Computed values

Calculations on the potassium indium chloride K2InCl5 (C2) with mBEEF yield a mean atomic volume of 35.3 A^3/atom.